DFT results

Q: What does DFT (PBEsol) give for PdSrP (space group Amm2)?
A: The volume is 21.4 Å³ per atom.